When a Ru-for-Os substitution in K2OsBr6 (I4/m, #87) (1/4 substitution) is calculated with DFT-HSE06, the total spin magnetic moment of the cell is 8 μ_B and the largest single-site spin moment (m_max) is 1.677 μ_B. When Cl substituting for O in CdCoC2O6 (R-3) (1 in 24) is calculated with DFT-PBEsol, the total spin magnetic moment of the cell is 11 μ_B and the largest single-site spin moment (m_max) is 2.492 μ_B. We ran r²SCAN+D4 on a Sr-for-Cs substitution in CsCl2 (I4/mmm, #139) (1/10 substitution) and found that its total spin magnetic moment of the cell is 1 μ_B and its largest single-site spin moment (m_max) is 0.444 μ_B. We ran DFT-PBEsol on neutral antisite Al on the P sublattice in Al4PAs3 (I-42m, #121) (supercell size: 64 atoms) and found that its total spin magnetic moment of the cell is 2 μ_B and its largest single-site spin moment (m_max) is 0.324 μ_B.